trigonal Al₅BN₃As₃ (P3m1, #156), neutral aluminum vacancy (VAl) (site 5 of 5), 48-atom cell, chemical potentials of the pure elements / r2SCAN+D4 (remark: doubtful: it includes the strain energy of another functional's geometry) / energy of formation 0.13 eV